Computed values

compound  system  functional  remark  result
freestanding ZrO2 membrane with (011) faces and 8 cation layers, derived from the monoclinic P21/c polymorph  1 NH3 adsorbed on each surface per 38 Å² cell  one-shot HSE06 on r2SCAN+rVV10 orbitals and geometries  this method missed its lab check; sensitive to the arrangement of H; the k-mesh can miss a band edge  mean bulk-based ionization potential (IP) of the top and bottom surfaces 6.84 eV
a free-standing (110) film of 8 cation layers cut from polar orthorhombic (Pca21) HfO2  polar axis c, with 1 × (O replaced by NH) on each face per 36 Å² cell  HSE06 on r2SCAN+rVV10 geometries  this method missed its lab check; sensitive to the arrangement of H; the k-mesh can miss a band edge  mean bulk-based ionization potential (IP) of the top and bottom surfaces 6.81 eV
freestanding Hf0.5Zr0.5O2 membrane with (001) faces and 2 cation layers, derived from the monoclinic P21/c polymorph  Hf and Zr ordered on alternate planes, bare slab with its in-plane cell relaxed, areas taken before relaxation  one-shot HSE06 on r2SCAN+rVV10 orbitals and geometries  not checked against measurements; the film left that phase as it relaxed, and what it became depends on the search; the k-mesh can miss a band edge  mean IE of the two faces 9.43 eV; χ (mean of both faces) 2.85 eV; calculated band gap (counting any surface states) 6.6 eV